DFT results

| Crystal | Symmetry | Case | Theory | Remark | Result |
|---|---|---|---|---|---|
| KNaAl₂Si₂ | P4mm | neutral aluminum vacancy defect (VAl), periodic cell with 48 atoms | mBEEF | doubtful | total spin magnetic moment of the cell 0.497 μB; maximum spin magnetic moment on a single atom 0.037 μB |
| molybdenum oxytrichloride | P2₁/c | tantalum substitutional on molybdenum (TaMo), 1 out of 8 | v2-sregTM | doubtful: the moment doesn't fit the electron count, so bands are partly filled on this k-mesh | total spin magnetic moment of the cell 7.135 μB; maximum spin magnetic moment on a single atom 0.816 μB |
| strontium trisulfide | Aea2 | lutetium substitutional on strontium (LuSr), 25% Lu substitution | MS1 | - | total spin magnetic moment of the cell 1 μB; maximum spin magnetic moment on a single atom 0.175 μB |
| Cu2ZnSiS2Se2 | C2 | I substituting for S, 1 in 8 | DFT (LDA) | doubtful | total spin magnetic moment of the cell 0.000 μB; maximum spin magnetic moment on a single atom 0.000 μB |
| LiNbO3-type zinc metatitanate | - | silver substitutional on zinc (AgZn), 7.14% Ag substitution | DFT (r2SCAN) | - | total spin magnetic moment of the cell 1 μB; maximum spin magnetic moment on a single atom 0.419 μB |
| Co₂₁Ga₂B₆ | Fm3̄m | iridium substitutional on cobalt (IrCo) (next to 2 B), 1 out of 21 | DFT (PBEsol) | doubtful | total spin magnetic moment of the cell 18.1 μB |
| Co2B | I4/mcm | Sb substituting for Co, 1 in 16 | DFT (PBEsol) | doubtful: two programs disagree under PBEsol | total spin magnetic moment of the cell 11.46 μB |
| Ba₃Cr₂S₆ | R3̄c | lanthanum substitutional on barium (LaBa), 1 out of 12 | AM05 | not the ground state | total spin magnetic moment of the cell 25 μB; maximum spin magnetic moment on a single atom 3.629 μB |
| ZnN₂O₆ | Pa3̄ | neutral zinc vacancy defect (VZn), periodic cell with 36 atoms | DFT (r2SCAN) | - | total spin magnetic moment of the cell 2.001 μB; maximum spin magnetic moment on a single atom 0.113 μB |
| red lead | Pbam | niobium substitutional on lead (NbPb) (site 1 of 2), 1 out of 12 | AM05 | doubtful | total spin magnetic moment of the cell 0.498 μB; maximum spin magnetic moment on a single atom 0.111 μB |
| chalcopyrite copper aluminum diselenide | - | iridium substitutional on copper (IrCu), 1 out of 10 | TM | - | total spin magnetic moment of the cell 2 μB; maximum spin magnetic moment on a single atom 1.120 μB |
| TaTe3 | P21/m | neutral Te vacancy (site 5 of 6), 32-atom cell | r²SCAN0 | doubtful: the moment doesn't fit the electron count, so bands are partly filled on this k-mesh | total spin magnetic moment of the cell 1 μB; maximum spin magnetic moment on a single atom 0.303 μB |
| Fe5Al2Si | Fmmm | neutral Si-on-Fe antisite (14-fold site), 32-atom cell | DFT (PBEsol) | doubtful: the cell, or its vacuum, may be too small for this result | total spin magnetic moment of the cell 0.099 μB; spin polarisation in the vicinity of the Fermi level 0.34 % |
| Mg2SiO4 | Cmc21 | Na substituting for Si, 1 in 6 | MVS | - | total spin magnetic moment of the cell 3 μB; maximum spin magnetic moment on a single atom 0.568 μB |
| Zn4In4PO9 | R3m | middle pair | PBEsol+D3(BJ) | - | total spin magnetic moment of the cell 1.946 μB; maximum spin magnetic moment on a single atom 0.593 μB |
| AgZn₂GaSe₄ | Pm | cobalt substitutional on gallium (CoGa), 1 out of 4 | r²SCAN+rVV10 | doubtful: the moment doesn't fit the electron count, so bands are partly filled on this k-mesh | total spin magnetic moment of the cell 2.222 μB; maximum spin magnetic moment on a single atom 2.362 μB |
| MgVF6 | R-3 | Cl substituting for F, 1 in 24 | HISS | - | total spin magnetic moment of the cell 4 μB; maximum spin magnetic moment on a single atom 0.833 μB |
| MgSn2O3 | Pmmn | neutral O vacancy (2-fold site), 24-atom cell | rVV10 | doubtful: the moment doesn't fit the electron count, so bands are partly filled on this k-mesh | total spin magnetic moment of the cell 0.553 μB; maximum spin magnetic moment on a single atom 0.013 μB |
| FeCoSn4 | I422 | neutral Sn-on-Fe antisite, 24-atom cell | BEEF-vdW | doubtful | total spin magnetic moment of the cell 4.985 μB |
| Na₂SnBr₄ | Cmmm | neutral bromine vacancy defect (VBr) (5-fold site), periodic cell with 28 atoms | optB86b-vdW | - | total spin magnetic moment of the cell 1.003 μB; maximum spin magnetic moment on a single atom 0.416 μB |
| tetragonal scheelite bismuth vanadate | - | cadmium substitutional on vanadium (Cd_V), 1 out of 4 | DFT (PBEsol) | doubtful: the moment doesn't fit the electron count, so bands are partly filled on this k-mesh | total spin magnetic moment of the cell 0.514 μB; maximum spin magnetic moment on a single atom 0.113 μB |
| Li₆NCl₃ | P3̄m1 | selenium substitutional on chlorine (SeCl) (site 1 of 2), 1 out of 12 | DFT (r2SCAN) | doubtful: the moment doesn't fit the electron count, so bands are partly filled on this k-mesh | total spin magnetic moment of the cell 0.778 μB; maximum spin magnetic moment on a single atom 0.145 μB |
| NaH₂S₂O₄ | C2 | arsenic substitutional on sulfur (AsS) (2-fold site), 1 out of 8 | DFT (r2SCAN) | - | total spin magnetic moment of the cell 1 μB; maximum spin magnetic moment on a single atom 0.379 μB |
| SrCrF₄ | I4/mcm | neutral antisite chromium on the strontium sublattice (CrSr), periodic cell with 24 atoms | DFT (PBEsol) | - | total spin magnetic moment of the cell 20 μB; maximum spin magnetic moment on a single atom 3.385 μB |